DFT results

formula & symmetry & theory & formation energy [eV per atom] \\
\hline
Ca$_2$PtGa$_6$ & P$\bar{3}$m1 & r²SCAN & -0.6 \\
Li$_8$CoN$_3$ & C2/m & r²SCAN & -0.4 \\
Ca$_2$OsH$_6$ & Fm$\bar{3}$m & r²SCAN & -0.7 \\
Cs$_4$Pb$_9$ & P2$_1$/c & r²SCAN & -0.3 \\